{"formula": "Li₄Ir₃F", "sg": "#194", "xc": "r2SCAN+rVV10", "difference between the highest and the lowest plasma frequency [eV]": 7.89}
{"formula": "Li₅RhIr₄", "sg": "#187", "xc": "r2SCAN+rVV10", "difference between the highest and the lowest plasma frequency [eV]": 8.69}
{"formula": "Nd₂BiO₂", "sg": "#139", "xc": "DFT (PBEsol)", "difference between the highest and the lowest plasma frequency [eV]": 5.01}